Simulation summary

[PBEsol] CuAgB2H8 (space group P3m1): crystallographic density Dx = 3.126 g/cm³, mean nearest-neighbour (NN) spacing = 1.345 Å, cell parameter a = 4.048 Å, lattice parameter c = 7.528 Å, average Cu-site bond length (7 nearest neighbors) = 1.986 Å
[MACE-MPA-0 (machine-learned potential)] HgBe3S3Se (space group P3m1): arithmetic mean of the Voigt and Reuss shear moduli = 36.36 GPa, isotropic Young's modulus in the Voigt–Reuss–Hill (VRH) scheme = 93.73 GPa, C11 = 111.2 GPa, C12 = 43.12 GPa, C13 = 48.44 GPa, C33 = 181.5 GPa
[PBEsol] Fe2CoNi (space group P4/mmm): cell parameter a = 2.875 Å, lattice parameter c = 5.307 Å, crystallographic density Dx = 8.681 g/cm³, mean nearest-neighbour (NN) spacing = 2.426 Å, shortest Co–neighbor distance in the first coordination shell = 2.425 Å, maximum distance from Co to its first-shell neighbors = 2.875 Å
[revTPSS] CeZr (space group R-3m), (0001) plane strained biaxially by +1.5%, remaining dimensions unchanged: density of states within about 0.2 eV of the Fermi energy = 2.292 states/eV per atom, average band velocity magnitude at EF = 2.738 10⁵ m/s